Calculated properties

crystal	system	functional	remark	result
amorphous HfO2 with 6.7 OH/nm²	reaction O-H* + Hf(NMe2)4 → O-Hf(NMe2)3* + HNMe2 (Hf(NMe2)4 = tetrakis(dimethylamido)hafnium) at a full inhibitor layer of (dimethylamino)dimethyl(3,3,3-trifluoropropyl)silane (bound by SiMe2(C2H4CF3)(NMe2) + H* → SiC5H10F3* + C2H7N; 1.7 per nm²), less one molecule per cell,, 1.19 nm² periodic slab, gas held at 10 Pa	transition-state theory on HSE06-D3(BJ)//r2SCAN+rVV10	not checked against measurements; from a constrained structure, not a true saddle; one patch of a glass that a learned potential made; the true top may be higher; with estimated vibrations	log₁₀ of the net reaction rate per surface site (s⁻¹) at 150 °C, side reactions ignored 4.1; log₁₀ of the net reaction rate per surface site (s⁻¹) at 250 °C, side reactions ignored 4.0; log₁₀ of the net reaction rate per surface site (s⁻¹) at 350 °C, side reactions ignored 2.6
bare TiN(100) slab	reaction Hf(OtBu)4 → C16H35HfO4* + H* (by C-H scission, with the H going to the surface's N; Hf(OtBu)4 = tetrakis(tert-butoxo)hafnium), 1.78 nm² periodic slab, gas held at 10 Pa	transition-state theory on r2SCAN+rVV10	this method missed its lab check on sticking probabilities	log₁₀ of the Arrhenius prefactor for the surface reaction starting from the adsorbed state, in s⁻¹, at 250 °C 12.5; common logarithm of the forward reaction rate coefficient (per second, from the adsorbed state) at 250 °C 1.0
Ru(0001), with a quarter layer of O in hcp hollows (2×2)	reaction Ru(tmm)(CO)3 → Ru(tmm)(CO)2* + CO* (Ru(tmm)(CO)3 = tricarbonyl(trimethylenemethane)ruthenium) at a full inhibitor layer of aniline (bound by aniline → C6H6N* + ½ H2; 4.0 per nm²), less one molecule per cell,, 1.76 nm² cell	optB88-vdW//r2SCAN+rVV10	not checked against measurements; a higher saddle may lie on the way; from a constrained structure, not a true saddle; the top may be a constrained point on the way into the layer	apparent barrier (transition state vs. separated reactants) -0.34 eV; transition-state destabilization by the inhibitor (positive if raised), inhibited minus uninhibited surface at their respective best sites 1.81 eV
bare Pt(111)	reaction C6H17N2Si* + H2O → SiMe2(NMe2)2 + OH* at a full inhibitor layer of bis(dimethylamino)dimethylsilane (bound by SiMe2(NMe2)2 → SiC6H17N2* + ½ H2; 1.2 per nm²), 1.67 nm² cell	optB88-vdW//r2SCAN+rVV10	r2SCAN+rVV10 missed its lab check on layers' densities and losses	activation energy from the adsorbed state 1.82 eV; apparent barrier (transition state vs. separated reactants) 1.31 eV; reaction energy before product desorption, relative to the separated reactants 0.35 eV; reaction energy including product desorption, relative to the separated reactants 1.73 eV; energy of desorption of the volatile product 1.38 eV
clean Cu(111)	reaction Ru(tmm)(CO)3 → Ru(tmm)(CO)2* + CO* (Ru(tmm)(CO)3 = tricarbonyl(trimethylenemethane)ruthenium) at a full inhibitor layer of 2,2,6,6-tetramethyl-3,5-heptanedione (enol) (bound by Hthd → C11H19O2* + ½ H2; 1.3 per nm²), less one molecule per cell,, surface cell area 1.48 nm²	r2SCAN+rVV10	not checked against measurements; an unconfirmed saddle; the inhibitors move aside, over an unknown barrier	transition-state destabilization by the inhibitor (positive if raised), inhibited minus uninhibited surface at their respective best sites -0.21 eV
methylated amorphous SiO2 with 2.8 Si-CH3/nm² and 1.4 OH/nm² (model of SiOCH)	reaction OH* + Si(nBu)(OH)3 → C4H11O3Si* + H2O (Si(nBu)(OH)3 = butyltrihydroxysilane), surface cell area 1.45 nm²	ωB97M-V//r2SCAN+rVV10 with a CCSD(T) cluster correction	not checked against measurements; one patch of a glass that a learned potential made; the slab may have a lower form	reaction energy before product desorption, relative to the separated reactants -0.99 eV; reaction energy including product desorption, relative to the separated reactants -0.71 eV; energy of desorption of the volatile product 0.28 eV
clean W(110)	reaction MoF6 → MoF5* + F* at a full inhibitor layer of ethanol (bound by EtOH → C2H5O* + ½ H2; 6.7 per nm²), 1.48 nm² periodic slab, gas held at 10 Pa	transition-state theory on r2SCAN+rVV10	not checked against measurements; from a constrained structure, not a true saddle; the adsorbed precursor is ionized, so this holds only at about one per cell; the rate leaves out the wait in a deeper state, so may be far too fast; the top may be a constrained point on the way into the layer; with estimated vibrations	log₁₀ of the net reaction rate per surface site (s⁻¹) at 250 °C, side reactions ignored 4.2; log₁₀ of the net reaction rate per surface site (s⁻¹) at 400 °C, side reactions ignored 4.1; log₁₀ of the net reaction rate per surface site (s⁻¹) at 550 °C, side reactions ignored 4.1
amorphous Al2O3 with 7.2 OH/nm²	reaction O-[C3H9Si]* + ZnEt2 → O-ZnEt* + [C3H9Si]Et (ZnEt2 = diethylzinc) at a full inhibitor layer of (dimethylamino)trimethylsilane (bound by SiMe3(NMe2) + H* → SiC3H9* + C2H7N; 2.7 per nm²), surface cell area 1.11 nm²	r2SCAN+rVV10	not checked against measurements; one patch of a glass that a learned potential made; the slab has a lower form	apparent barrier (transition state vs. separated reactants) 1.18 eV; activation energy from the adsorbed state 1.92 eV; reaction energy before product desorption, relative to the separated reactants -0.26 eV; reaction energy including product desorption, relative to the separated reactants 0.38 eV
Si(100)-(2×1), with one H on each dimer atom, carrying the product of Mo(PhEt)2 → Mo(PhEt)* + PhEt (with further changes of bonds)	H2 adsorbed, 1.18 nm² cell, gas at 10 Pa	transition-state theory on ωB97M-V//r2SCAN+rVV10	not checked against measurements; the precursor's own reaction is doubtful	log10 of the fractional coverage of physisorbed or chemisorbed intact molecules in equilibrium with the gas at 250 °C, not counting reactions -7.8
clean Co(0001)	dicarbonyl(cyclopentadienyl)cobalt adsorbed on a full inhibitor layer of acetylacetone (enol) (bound by Hacac → C5H7O2* + ½ H2; 2.7 per nm²), less one molecule per cell,, surface cell area 1.47 nm²	r2SCAN+rVV10	-	nearest-neighbour distance from the molecule's C to surface Co 1.92 Å; elevation of the precursor's Co above the highest non-hydrogen atom of the undisturbed layer -0.9 Å; net Bader charge of the adsorbed molecule -1.29 e
clean C54-TiSi2(001)	reaction Hf(MeCp)2Me2 → Hf(MeCp)2Me* + Me* (Hf(MeCp)2Me2 = dimethylbis(methylcyclopentadienyl)hafnium), surface cell area 1.57 nm²	RPBE//r2SCAN+rVV10	r2SCAN+rVV10 missed its lab check on barriers; includes a rearrangement of the surface; its electronic state is in doubt; the saddle may be that of another motion; the slab has a lower form	activation energy from the adsorbed state 1.00 eV
O-Mo(NMe2)3* on amorphous TiO2 (4.1 OH nm⁻²) formed from Mo(NMe2)4 and O-H* by HNMe2 elimination	reaction Mo(NMe2)3* + H2 → MoH(NMe2)2* + HNMe2, surface cell area 1.46 nm²	rev-vdW-DF2//r2SCAN+rVV10	not checked against measurements; its electronic state is in doubt; one patch of a glass that a learned potential made; the precursor's own reaction is doubtful	reaction energy including product desorption, relative to the separated reactants 1.58 eV; energy of desorption of the volatile product 1.57 eV
Si0.5Ge0.5(100)-(2×1), with one H on each dimer atom	reaction Si-H* + GeCl4 → Si-Cl* + GeHCl3, 1.22 nm² cell, gas at 10 Pa	transition-state theory on r2SCAN+rVV10	this method missed its lab check on sticking probabilities; one random arrangement of the alloy; with estimated vibrations	log₁₀ of the net reaction rate per surface site (s⁻¹) at 150 °C, side reactions ignored -11.5; log₁₀ of the net reaction rate per surface site (s⁻¹) at 250 °C, side reactions ignored -9.2; log₁₀ of the net reaction rate per surface site (s⁻¹) at 350 °C, side reactions ignored -7.6; log₁₀ of the net reaction rate per surface site (s⁻¹) at 450 °C, side reactions ignored -6.4
amorphous InGaZnO4 with 6.9 OH/nm²	methoxo(methyl)bis(methylcyclopentadienyl)hafnium adsorbed, surface cell area 1.16 nm²	ωB97M-V//r2SCAN+rVV10	not checked against measurements; one patch of a glass that a learned potential made; the slab has a lower form	adsorption energy for molecular (undissociated) adsorption, negative if favorable -1.69 eV
hydroxylated monoclinic ZrO2(-111), with 4.5 bridging OH per nm²	H2O adsorbed on a full inhibitor layer of ethanol (bound by EtOH + OH* → C2H5O* + H2O; 4.5 per nm²), 1.33 nm² cell	optB88-vdW//r2SCAN+rVV10	r2SCAN+rVV10 missed its lab check on layers' densities and losses	adsorption energy for molecular (undissociated) adsorption, negative if favorable -1.14 eV
β-Si3N4(0001) covered with Cl (6.0 nm⁻²) and NH (6.0 nm⁻²)	reaction Cl* + Hf(NMe2)4 → NMe2* + HfCl(NMe2)3 (Hf(NMe2)4 = tetrakis(dimethylamido)hafnium), surface cell area 1.50 nm²	HSE06-D3(BJ)//r2SCAN+rVV10	r2SCAN+rVV10 missed its lab check on barriers	activation energy from the adsorbed state 2.09 eV; apparent barrier (transition state vs. separated reactants) 1.41 eV
amorphous MoO3 with 4.1 OH/nm² (model of the native oxide on Mo)	reaction O-[C4H12NSi]* + HfCl4 → O-HfCl3* + [C4H12NSi]Cl at a full inhibitor layer of bis(dimethylamino)dimethylsilane (bound by SiMe2(NMe2)2 + H* → SiC4H12N* + C2H7N; 2.0 per nm²), less one molecule per cell,, 1.46 nm² periodic slab, gas held at 10 Pa	transition-state theory on rev-vdW-DF2//r2SCAN+rVV10	not checked against measurements; a surface atom is drawn up, over an unknown barrier; from a constrained structure, not a true saddle; one patch of a glass that a learned potential made; the reference layer relaxed to a lower form; with estimated vibrations	common logarithm of the forward reaction rate coefficient (per second, from the adsorbed state) at 250 °C -4.0
clean Rh(111)	reaction Ru(EtCp)2 → C14H17Ru* + H* (by C-H scission; Ru(EtCp)2 = bis(ethylcyclopentadienyl)ruthenium) at a full inhibitor layer of (dimethylamino)trimethylsilane (bound by SiMe3(NMe2) → SiC5H14N* + ½ H2; 2.0 per nm²), less one molecule per cell,, 0.99 nm² periodic slab, gas held at 10 Pa	transition-state theory on optB88-vdW//r2SCAN+rVV10	not checked against measurements; assumes that the H is carried off; crowded by its periodic images; its electronic state is in doubt; r2SCAN+rVV10's magnetism here may be an artefact; with estimated vibrations	log₁₀ of the net reaction rate per surface site (s⁻¹) at 150 °C, side reactions ignored 3.9; log₁₀ of the net reaction rate per surface site (s⁻¹) at 250 °C, side reactions ignored 3.1; log₁₀ of the net reaction rate per surface site (s⁻¹) at 350 °C, side reactions ignored 2.4
hydroxyl-covered wurtzite ZnO(0001) (bridging OH coverage 5.6 nm⁻²)	reaction [C6H6N]* + MoCl5 → Cl* + [C6H6N]MoCl4 at a full inhibitor layer of aniline (bound by aniline + OH* → C6H6N* + H2O; 4.9 per nm²), less one molecule per cell,, 1.44 nm² periodic slab, gas held at 10 Pa	transition-state theory on HSE06-D3(BJ)//r2SCAN+rVV10	not checked against measurements; from a constrained structure, not a true saddle; its electronic state is in doubt; the adsorbed precursor is ionized, so this holds only at about one per cell; the polar slab has an unscreened field; the reference layer relaxed to a lower form; with estimated vibrations	Arrhenius activation energy for reaction from the adsorbed state (400 °C) 1.07 eV; common logarithm of the forward reaction rate coefficient (per second, from the adsorbed state) at 400 °C 4.0
clean Mo(110)	triisobutylaluminium adsorbed on a full inhibitor layer of aniline (bound by aniline → C6H6N* + ½ H2; 2.6 per nm²), less one molecule per cell,, surface cell area 1.54 nm²	transition-state theory on optB88-vdW//r2SCAN+rVV10	not checked against measurements; with estimated vibrations	Arrhenius desorption activation energy of the intact molecule at 250 °C 1.75 eV; base-10 logarithm of the rate constant for desorption of the intact molecule in s⁻¹ at 150 °C -1.4; base-10 logarithm of the rate constant for desorption of the intact molecule in s⁻¹ at 250 °C 2.6; base-10 logarithm of the rate constant for desorption of the intact molecule in s⁻¹ at 350 °C 5.3